First-principles data

wurtzite AlN in P63mc, Ir on Al's site, charge -1, spin 3/2, about C3v symmetry, nucleus: N with 4 Al at 1.89 to 1.90 Å, 3.23 Å from the atom with the most spin / HSE06 hybrid DFT / ¹⁴N isotropic hyperfine coupling constant: 2.13 MHz / ¹⁴N dipolar HFCC A_dip (A∥ = A_iso + 2A_dip): 0.39 MHz / ¹⁴N NQCC: -0.06 MHz / integrated spin magnetization in the atom's Voronoi volume: 0.024 electrons / PAW-sphere s spin population of the atom: 0.002 electrons / p contribution to the site's PAW-sphere spin magnetisation: 0.012 electrons